Simulation summary

We ran HSE06 ΔSCF on an N atom (bonded to 4 Ga at 1.94 to 1.96 Å; 3.2 Å from the defect's centre; 6.1 Å into the GaN from the interface at the N face (000-1) of GaN) at an N vacancy (charge 0; spin moment 1 μB; 6.2 Å into the GaN from the interface at the N face (000-1) of GaN) in a stack of coherently strained Al₀.₂₅Ga₀.₇₅N on GaN(0001) (remark: atoms' shifts narrowly missed their lab check; one small model of the interface; the alloy is an ordered stand-in; the mean of any spin-split line) and found that its N 1s XPS peak shift towards higher binding energy from the mean peak position inside defect-free GaN is -0.14 eV.
We ran r²SCAN+rVV10 on polar o-ZrO₂ with 12.5% of the cations replaced by Ce (coherent with the (001) plane of the polar phase at 0% biaxial strain, in its own most stable orientation, one SQS supercell (Zr₂₈Ce₄O₆₄)) and found that its effective coordination number of Ce is 6.8, its average bond length l_av of Ce is 2.273 Å, its effective coordination number of Zr is 6.7, its average bond length l_av of Zr is 2.150 Å, its effective coordination number of O is 3.4 and its average bond length l_av of O is 2.160 Å.
We ran PBE0-D3(BJ)//ωB97X-D3(BJ) on the reactant complex of the gas-phase abstraction Rh(EtCp)(cod) + H → Rh(cyclo[C(CHCH3)CHCHCHCH])(cod) + H2 (doublet; cod: 1,5-cyclooctadiene) (remark: not checked against measurements) and found that its relative enthalpy at 298 K (vs. separated reactants) is -73.3 kJ mol⁻¹.
When B adsorbed on Cu(100) (B at 1.7 at./nm², strongest binding site) is calculated with BEEF-vdW on rescaled rev-vdW-DF2 geometries (remark: the same calculation in rev-vdW-DF2 missed its lab check on pure metals), the binding energy of B to the surface with respect to gaseous BH₃ minus 3/2 H₂ (negative when exothermic) is 0.24 eV.
We ran HSE06 on r²SCAN geometries on an O atom (bonded to 3 Ga; 2.71 Å from the defect) at an O vacancy (charge 0; the missing O was bonded to 2 In and 2 Ga; nearest metals In at 1.8 Å, Ga at 2.1 Å, Ga at 2.1 Å, In at 2.6 Å and Ga at 3.3 Å) in indium gallium oxide (amorphous, 1 In per 2 Ga) (remark: such values missed their lab check; a learned potential made the glass) and found that its C_Q (e²qQ/h) of ¹⁷O is 6.69 MHz.
When Zn on Hf's site in HfSiO4 [I41/amd] (net spin 0 μB at charge 0 and 1 μB at charge -1, in a metastable form at charge -1) is calculated with HSE06 + one-dimensional multiphonon theory (remark: a lower electronic state was found; one charge is never the lowest (negative U); one vibration describes it poorly; other routes probably dominate; such values missed their lab check badly, and real capture can be far faster), the σ_p(T = 300 K) for direct multiphonon capture of a hole at a defect of charge -1 is 2.9e-19 cm², the σ_p(T = 450 K) for direct multiphonon capture of a hole at a defect of charge -1 is 3.4e-17 cm², the hole trapping coefficient at 300 K via direct multiphonon emission, trap charge state -1 prior to capture is 1.8e-12 cm³/s and the apparent activation energy E_σ for hole capture at charge -1, from the cross-section near 300 K is 0.37 eV.
We ran ωB97M-V//r²SCAN+rVV10 on the reaction H(g) + CH3* → CH4(g) (abstraction by a radical) at a surface C atom on (111) surface of diamond covered with hydrogen except at the reaction site (adjacent C-H group, surface supercell of 0.88 nm²) (remark: not checked against measurements) and found that its adsorption energy before reaction (negative if bound) is 0.02 eV, its reaction energy with both reactants and products at infinite separation is -0.95 eV, its E_rxn with the gaseous product still adsorbed, relative to the separated reactants is -1.10 eV and its desorption energy of the volatile product is 0.16 eV.
When gaseous PCl2(NCO) (name: dichloro(isocyanato)phosphine) is calculated with G0W0@ωB97X-D3(BJ)//ωB97X-D3(BJ), the E_B of occupied level 7 (numbered from the HOMO, degenerate levels grouped) is 14.3 eV, the E_B of occupied level 8 (numbered from the HOMO, degenerate levels grouped) is 15.2 eV, the E_B of occupied level 9 (numbered from the HOMO, degenerate levels grouped) is 16.8 eV, the E_B of occupied level 10 (numbered from the HOMO, degenerate levels grouped) is 16.9 eV, the E_B of occupied level 11 (numbered from the HOMO, degenerate levels grouped) is 17.1 eV and the E_B of occupied level 12 (numbered from the HOMO, degenerate levels grouped) is 18.2 eV.
We ran r²SCAN+rVV10 on the zinc blende polymorph of AlN with an anion-site P fraction of 4.17% (unstrained Al₄₈P₂N₄₆ supercell) and found that its volume per cation is 21.44 Å3.
When a Zn atom (neighbours O at 1.93, 1.94 and 1.94 Å; H at 1.66 Å; nearest metal Zn at 2.80 Å; 1.66 Å from the defect) at an O vacancy with one H 2.4 Å away (charge -1; as H on metal; the missing O was bonded to 3 In and 1 Ga; the metals nearest to the vacant site are Ga at 1.4 Å, In at 1.9 Å, In at 2.1 Å, In at 2.5 Å and Ga at 3.4 Å) in amorphous InGaZnO4 is calculated with LAK on r²SCAN geometries (remark: such values missed their lab check; a learned potential made the glass; it may ionize in a larger cell; metals trap two of the electrons, and in HSE06 such forms are almost never as stable as charge +1), the electric quadrupole interaction constant C_Q(⁶⁷Zn) is -12.5 MHz and the EFG asymmetry parameter η is 0.84.
When titanium on the hafnium site adjacent to carbon on the oxygen site in monoclinic HfO₂ (charge -1, spin 1/2, on the O site with 4 Hf at a mean 2.20 Å, about C1 symmetry, nucleus: Ti with 6 O at 1.93 to 2.36 Å and 1 C at 1.98 Å, part of the defect, 1.98 Å from the atom with the most spin) is calculated with PBEsol on HSE06 geometries (remark: transition-metal guests' couplings missed their lab check; this charge is never the stable one; the orbital term is left out, and may be large), the axial component of the ⁴⁷Ti hyperfine tensor, (A∥ − a_iso)/2 is -0.80 MHz.
We ran HSE06 ΔSCF on r²SCAN+rVV10 geometries on a surface N atom (bonded to 2 H, and to Si of the adsorbate; donating an H bond to N; 1.3 Å above the adsorbate-free surface's top heavy atom) beside reacted Si2H6 (split into H5NSi (with NH2 from the slab, with no bond to the surface) and SiH3 (on Si)) on Si(100)-2×1 surface saturated with H–Si–Si–NH₂ dimers, all oriented the same way within a row (surface coverage 0.85 nm⁻²) (remark: its lab check passed, but had no case like this; other products may be lower) and found that its N 1s core-level binding energy (CLBE, from the surface's pre-adsorption vacuum level, aligned to one measured peak) is 402.41 eV.
When an O atom (neighbours Ga at 1.83 Å (which has 4 O), Zn at 1.89 Å (4 O), In at 2.08 Å (3 O); 3.51 Å from the defect) at an O vacancy holding one H (charge 0; as H on metal; the missing O was bonded to 4 Zn; nearest metals Zn at 1.8 Å, Zn at 2.2 Å, Zn at 2.8 Å, Zn at 2.9 Å and In at 3.4 Å) in a-InGaZnO (In:Ga:Zn = 1:3:6) is calculated with HSE06 on r²SCAN geometries (remark: not checked against measurements; a learned potential made the glass; it may ionize in a larger cell; this form is never the stable one in HSE06), the ¹⁷O isotropic hyperfine coupling constant is -103 MHz, the smallest-magnitude principal component of the oxygen-17 hyperfine interaction is -91.0 MHz, the principal ¹⁷O hyperfine coupling constant of intermediate magnitude is -91.0 MHz and the ¹⁷O hyperfine principal value (largest in magnitude) is -128 MHz.
When nitrogen hopping between interstitial positions in WC [P6̄m2] (stable site: N in place of C, C pushed out, fastest path, close to isotropic, 1 bar partial pressure of N₂, dilute, no compound forming) is calculated with r²SCAN + harmonic transition-state theory (remark: not checked against measurements; a lower path may have been missed), the log10 permeability in atoms/(m·s) at 100 °C is -68.2, the log10 permeability in atoms/(m·s) at 400 °C is -29.5 and the log10 permeability in atoms/(m·s) at 800 °C is -11.5.
When interstitial Si in rhombohedral BaTiO3 [R3m] is calculated with DD-RSH-CAM (remark: this charge state isn't settled), the shortest Si–O bond length, q = +4 is 1.66 Å and the shortest Si–O bond length, q = +2 is 1.61 Å.
We ran DFT (r2SCAN) on an O atom (bonded to 1 Ga and 2 Zn; 3.59 Å from the defect) at interstitial H (charge -1; as H on metal; nearest metals Ga at 1.5 Å, Zn at 2.2 Å, Ga at 2.7 Å, Ga at 3.0 Å and Ga at 3.3 Å) in gallium zinc oxide (amorphous, 5 Ga per 1 Zn) (remark: not checked against measurements; a learned potential made the glass; usually not the lowest form at this charge; includes a lasting rearrangement of the glass; without the cell's charged background, about 0.2 eV higher per unit of positive charge; with the core hole its sign may differ) and found that its O 1s XPS binding energy shift (initial-state approximation) referenced to the mean of all O sites in the defect-free film is -0.49 eV and its initial-state O 1s core-level binding energy shift relative to the same atom in the defect-free structure is -0.26 eV.